Computed values

compound; functional; remark; result
yttrium diboride (11-20) (P6/mmm) on a silver indium sulfide (110) (I-42d) substrate; r2SCAN+rVV10; this method failed a lab check: work of separation; work of separation 2.12 J/m²
InGaO₃(0001) (P6₃/mmc) on a lanthanum yttrium oxide (110) (Pnma) substrate; r2SCAN+rVV10; -; "work of separation 2.71 J/m²; shortest distance across the interface 1.81 angstrom; interface dipole Δ 1.24 eV"